Computed values

Task: estimate the AM05 result for CO2 (P6222) (at 3 GPa).
Answer: me* 1.17 m_e

Q: What does DFT (PBEsol) give for ordered Mg₀.₅Cd₀.₂₅Zn₀.₂₅O (P4/mmm) ((001) in-plane biaxial strain of -1.5%)?
A: The strain along the (001) plane normal is 1.403 %.

Task: estimate the Stillinger-Weber (force field) result for Hg3Zn3STe5 (P3m1).
Answer: bulk modulus 48 GPa

Task: estimate the PET-OMAD-S+D3(BJ) (machine-learned potential) result for HfAsI (P3m1).
Answer: Hill-averaged shear modulus GH 26.35 GPa, E_VRH 63.80 GPa, elastic constant C11 92.95 GPa, elastic constant C12 22.53 GPa, elastic constant C13 13.54 GPa and elastic constant C33 57.14 GPa

Q: What does revPBE give for Al₃As₂P (Imm2) (cell parameters taken from Ga₃PAs₂)?
A: The calculated minimum direct energy gap is 1.600 eV.

Q: What does PBE+U give for CoFO₃Te (P2₁/c)?
A: The E_form is -1.61 eV per atom.

Q: What does optB88-vdW give for GaAlP2 (P3m1)?
A: The me* is 0.35 m_e.

Task: estimate the DFT (PBE) result for Mg₃SSe₂ (P3m1) (-0.5% [11-20] uniaxial strain).
Answer: average transverse strain 0.167 %

Task: estimate the r2SCAN meta-GGA result for CHf₃N₄Nb₂ (R-3m) (+5.4% shear deformation between [1-100] and [0001]).
Answer: electronic density of states near the Fermi level (within about 0.2 eV) 0.328 states/eV per atom

Q: What does r2SCAN+rVV10 give for L12 NbZn₃?
A: The electronic density of states near the Fermi level (within about 0.2 eV) is 0.324 states/eV per atom and the mean Fermi velocity ⟨vF⟩ is 5.803 10⁵ m/s.

Q: What does r2SCAN meta-GGA give for GeO₇Sc₂Sn (Cm)?
A: The volume per atom is 13.4 Å3/atom.

Task: estimate the r2SCAN+rVV10 result for ZrSe2 (P-3m1).
Answer: Hill-averaged shear modulus GH 23.87 GPa, E_VRH 58.10 GPa, elastic constant C11 118.1 GPa, elastic constant C12 24.50 GPa and elastic constant C13 8.88 GPa